First-principles data

- gaseous VH(NHMe)3, name: hydridotris(methylamido)vanadium: ωB97X-D3(BJ) largest N–V–N bond angle 118 °
- OH-terminated m-HfO2(-111) (terminal OH: 2.3 nm⁻², bridging OH: 2.3 nm⁻²), O atom (bonded to C, and to Hf of the surface) of intact adsorbed RuCpEt(CO)2, adsorbed at an areal density of 0.76/nm²: HSE06 ΔSCF on r2SCAN+rVV10 geometries (remark: not checked against measurements) core-level O 1s binding-energy shift (relative to O bonded to C in gaseous RuCpEt(CO)2) -0.10 eV
- hydroxylated hexagonal La2O3(0001), with 10.0 OH per nm², band of the O-H stretch of OH bonded to Hf and La (one mode per cell) at the reacting site after the step O-H* + O-HfCl3* → (O)2HfCl2* + HCl (earlier: HfCl4 binds at O-H and loses Cl as HCl), 1.2 nm² cell: PBEsol (remark: not checked against measurements; one of several forms of this termination; the product may have lower forms) infrared band strength per cell for out-of-plane polarisation 13 km/mol
- reaction RhCp(CO)2* → Rh(cyclo[CCHCHCHCH])(CO)2* + H* on Rh(211) precovered with 7.9 NH per nm², 1.78 nm² of surface per periodic cell: r2SCAN+rVV10//rev-vdW-DF2 (remark: the same calculation in rev-vdW-DF2 missed its lab check on clean surfaces' barriers; an adsorbate's ring lies on the surface, and has nearly left its metal; the barrier may be too low, as DFT didn't follow the whole path; DFT didn't follow the whole path; the saddle is mainly another motion than the bond's breaking; the slab's lower magnetic state isn't used) intrinsic activation energy of the surface step, from the adsorbed reactant 1.13 eV
- Mn at the (21-31) twin boundary in hcp Ru, substituting for Ru 3.5 Å from the boundary plane, one solute atom per 0.93 nm²: r2SCAN (remark: this method missed its lab check) energy change on moving the solute from a substitutional site in bulk Ru to the segregation site -0.17 eV
- trigonal LN, Cu_Nb, dopant-favourable growth limit, (Δμ_Cu, Δμ_Nb) = (-0.47, -7.72) eV with respect to the elements: r2SCAN with HSE06 band edges (remark: not checked against measurements) defect formation energy ΔH_D,q (q = +3, E_F = E_V) 0.40 eV, defect formation energy ΔH_D,q (q = +2, E_F = E_V) 1.53 eV, defect formation energy ΔH_D,q (q = +1, E_F = E_V) 2.98 eV, defect formation energy ΔH_D,q (q = 0, E_F = E_V) 4.61 eV, defect formation energy ΔH_D,q (q = -1, E_F = E_V) 6.16 eV, defect formation energy ΔH_D,q (q = -2, E_F = E_V) 7.68 eV
- rutile TiO2 with 1 Ti replaced by Er and 1 interstitial hydrogen in a supercell of 16 formula units, lowest-energy config. found, stress = 0, SG P1, ideal rutile axes, a ≤ b: PBEsol on r2SCAN+rVV10 geometries (remark: not checked against measurements; the rutile cell can't hold a distortion that may lower it) mean Born dynamical charge of titanium in the a direction 5.96 e, mean Born charge of titanium in the b direction 6.05 e, average Born effective charge of Ti along the c axis 7.31 e, mean Born dynamical charge of erbium in the a direction 4.44 e, mean Born charge of erbium in the b direction 4.53 e, average Born effective charge of Er along the c axis 4.88 e
- hydroxyl-covered β-Ga2O3(010) slab with 5.8 terminal and 5.8 bridging OH per nm² of surface, C atom (in C4H10GaO; bonded to 2 H, O and C) of the adsorbed product of the step O-GaEt2* + N2O → O-GaEt(OEt)* + N2 (earlier: GaEt3 binds at O-H and loses Et as C2H6), adsorbed at an areal density of 0.73/nm²: r2SCAN on r2SCAN+rVV10 geometries (remark: the product may have lower forms) ground-state QTAIM charge of C 0.52 e, C Bader charge (core-hole state, incl. hole charge) -0.60 e, adsorbate's uptake of Bader electrons in response to core ionisation (overstates the charge transfer) 0.16
- a-InGaZnO4 (6.9 OH/nm²), C atom (bonded to 3 H and In; C-In 2.18 Å) of intact adsorbed (3-dimethylaminopropyl)dimethylindium, adsorbed at an areal density of 0.86/nm²: HSE06 ΔSCF on r2SCAN+rVV10 geometries (remark: its lab check passed, but had no case like this; one small patch, and a learned potential made the glass; the surface is metastable, as it has a lower form; partly dissociated, with a bond stretched by over 18%; a bond of the surface opens) E_B(C 1s) (adsorbate-free surface E_vac = 0, calibrated to one experimental line) 288.20 eV
- gaseous MgCp(OtBu), name: (tert-butoxo)(cyclopentadienyl)magnesium: PBE0-D3(BJ)//ωB97X-D3(BJ) (remark: not checked against measurements) vertical ionisation energy (VIE) 8.29 eV, AIE 8.16 eV
- a free-standing (01-12) film of 8 cation layers cut from α (corundum, R-3c) Al2O3, indexed on a 4.8 × 4.8 × 13.0 Å cell, with 1 × (3 O replaced by 2 N) on each face per 24 Å² cell: one-shot HSE06 on r2SCAN+rVV10 orbitals and geometries (remark: not checked against measurements; the k-mesh can miss a band edge) two-surface average ionization energy (IE) 6.80 eV, E_ea averaged over the two sides 2.73 eV, calculated bandgap energy (counting any surface states) 4.07 eV
- bare (111)-oriented copper surface, ordered monolayer of the carboxylic acid C8H8O2 (R-COOH → RCOO* + ½ H2, R = benzyl), molecules packed at 5.21 per nm², 2 to a cell: optB88-vdW on rev-vdW-DF2 geometries (remark: not checked against measurements; noisy by about 0.05 eV) WF of the uncoated surface 5.09 eV
- hexagonal SiC (carborundum) (space group P63mc, hexagonal), Ge on Si's site at the C core of the basal 30° Shockley partial, 4H polytype, Burgers vector 1/3⟨1-100⟩, line along ⟨11-20⟩, glide plane (0001), core structure: glide set, with its core atoms paired along the line, one defect per 12.3 Å of line: dielectric-dependent r2SCAN hybrid on r2SCAN geometries (remark: the same calculation in r2SCAN missed its lab check in Si) binding energy to the dislocation in charge state 0 (positive = attractive) 0.25 eV
- CoSi (space group P213), Br trapped at a vacancy of Co, Br next to 7 Si and 6 Co, including the vacancy's formation, Br taken from Br2 gas, removed Co referred to the pure element: r2SCAN+rVV10 on rescaled r2SCAN geometries (remark: not checked against measurements) heat of solution without zero-point correction 8.10 eV, energy of dissolution (r2SCAN ZPVE included) 8.12 eV
- GaN (gallium(III) nitride), Ca_Ga–V_N center, charge +1, spin 1/2, about Cs symmetry, nucleus: Ga with 4 N at 1.92 to 1.98 Å, 3.02 Å from the atom with the most spin, mean of 2 alike: DD-PBE0 on HSE06 geometries ⁶⁹Ga quadrupolar coupling constant C_Q 12.3 MHz, Voronoi atomic spin population ρ 0.004 electrons
- V substituted at the Ru position in non-crystalline Ru50Ti50, mean of the per-site values: RPBE on r2SCAN geometries (remark: not checked against measurements; a learned potential made the glass) substitution energy relative to bulk V and bulk Ru 0.52 eV
- alpha-quartz silicon dioxide (space group P3221, trigonal), Re_Si, charge +2, spin 1/2, about C2 symmetry, nucleus: O with 2 Si at 1.58 to 1.63 Å, 4.08 Å from the atom with the most spin, mean of 2 alike: HSE06 ¹⁷O principal hyperfine coupling constant (smallest in magnitude) -0.01 MHz, intermediate-magnitude principal value of the ¹⁷O hyperfine tensor -0.04 MHz, ¹⁷O HFC principal value A_ii (greatest in magnitude) -2.17 MHz, core-polarization contribution to the ¹⁷O isotropic hyperfine coupling constant 0.43 MHz
- gaseous ZrF4(NCMe), name: (acetonitrile)tetrafluorozirconium: ωB97M-V//ωB97X-D3(BJ) (remark: not checked against measurements) anion VDE (rearranged anion structure) 3.09 eV
- AlN (aluminium nitride), Pt_Al, charge -1, spin 1, about Cs symmetry, nucleus: Al with 4 N at 1.85 to 1.91 Å, 3.03 Å from the atom with the most spin: r2SCAN on HSE06 geometries aluminum-27 nuclear quadrupole coupling eQV_zz/h -4.55 MHz, Voronoi atomic spin population ρ 0.003 electrons
- Si(100)-(2×1), with one OH and one H on each dimer, and every OH on the same side of the row, C atom (in C10H10Ni; bonded to H and 2 C, and to Si of the surface; one of 2 alike) of reacted NiCp2 (inserted into a surface Si-Si bond), coverage 0.85 per nm²: r2SCAN on r2SCAN+rVV10 geometries (remark: the surface is metastable, as it has a lower form; other products may be lower) ground-state QTAIM charge of C -0.63 e, C Bader charge (core-hole state, incl. hole charge) -1.32 e, adsorbate's uptake of Bader electrons in response to core ionisation (overstates the charge transfer) 0.33, range of initial-state C 1s core-level shifts among like atoms (max − min) 0.08 eV
- IrO2/o-Hf0.5Zr0.5O2/IrO2 stack in short circuit ((001)-oriented Pca2_1 film, O-terminated (100) electrodes), 8 cation planes thick, ordered alloy, rutile IrO2 strained to fit the film, abrupt single-domain model, polarization counted from cubic fluorite, with 1/2 N added for each outermost cation at its top interface, polarized away from the top interface, at the interface that the polarization points toward: r2SCAN+rVV10 (remark: not checked against measurements; an electrode reconstructed; the film reconstructed here) 2D density of O(film)···Ir(electrode) close contacts 7.6 per nm², closest O(film)···Ir(electrode) contact 1.91 Å, mean contact distance between the film's oxygen and the electrode's iridium atoms 2.02 Å, 2D density of Hf(film)···O(electrode) close contacts 5.0 per nm², closest Hf(film)···O(electrode) contact 2.03 Å, mean contact distance between the film's hafnium and the electrode's oxygen atoms 2.12 Å
- amorphous Ga-Zn oxide (Ga:Zn = 1:5), O atom (bonded to 4 Zn; 3.40 Å from the defect) at an O vacancy holding one H (charge -1; as H on metal; the missing O was bonded to 4 Zn; nearest metals Zn at 1.6 Å, Zn at 1.7 Å, Zn at 1.7 Å, Zn at 2.2 Å and Zn at 3.5 Å): r2SCAN (remark: not checked against measurements; a learned potential made the glass; metals trap two of the electrons, and in HSE06 such forms are almost never as stable as charge +1; without the cell's charged background, about 0.2 eV higher per unit of positive charge; with the core hole its sign may differ) ΔE_B(O 1s, initial state) with respect to the pristine-film O average -0.20 eV, initial-state chemical shift of the O 1s XPS binding energy from the same atom's defect-free value -0.20 eV
- hydrogen solute at the Σ5 (310)[001] coincidence-site-lattice symmetric tilt boundary in bcc tungsten, solute concentration at the boundary of 1 atom/0.79 nm²: PBEsol (remark: the same calculation in r2SCAN missed its lab check) impurity segregation energy at the preferred site with respect to an interstitial position in bulk W (negative = exothermic) -1.08 eV
- Co substituting for Al at the Σ7 (321)[-111] symmetric tilt grain boundary in CsCl-type NiAl, one solute atom per 0.92 nm²: PBEsol (remark: not checked against measurements) effect of solute on work of separation, per solute atom, Rice-Wang (positive = cohesion-enhancing, negative = embrittling), without solute rearrangement to other surface sites 0.73 eV